Calculated properties

r2SCAN run on CeGa (Cmcm) finished: reflectivity at 450 nm = 45 %, reflectivity at 550 nm = 53 %, reflectivity at 633 nm = 55 %, reflectivity at 650 nm = 55 %
r2SCAN run on WMoRh (I4mm) finished: CIELAB lightness L* = 84, a* coordinate in CIELAB color space = 0.00, b* value = 0.00, CIELAB chroma = 0.00
r2SCAN+U run on CoNa5F8 (Cmmm, No. 65) finished: hull distance = 33 meV/atom, mass density = 2.78 g/cm^3
HSE06 run on LiScI4O12 (P-1, No. 2) finished: computed E_gap = 4.86 eV
r2SCAN+U run on CoCuTeO6 (Pc, No. 7) finished: stiffness matrix element C46 = -0.9 GPa
r2SCAN run on AuIrTi (Cmcm, No. 63) finished: electric field gradient Vzz at Ti = 2.16 ×10²¹ V/m², EFG asymmetry parameter η at the Ti site = 0.33, Ti NQCC (absolute value) = 12.9 MHz, highest ν_NQR(Ti) = 2.73 MHz
r2SCAN run on RbBO2 (R-3c, No. 167) finished: occupation n_4p per Rb atom = 6.0, Rb 4p-band center vs. VBM (occupied states) = -9.03 eV, occupation n_2p per B atom = 1.1, B 2p-band center vs. VBM (occupied states) = -4.69 eV, occupation n_2p per O atom = 5.0, O 2p-band center vs. VBM (occupied states) = -2.68 eV
r2SCAN run on CrMo2Ta (F-43m, No. 216) finished: magnetic moment on the tantalum atom = -0.06 μ_B, magnetic moment on the chromium atom = 0.35 μ_B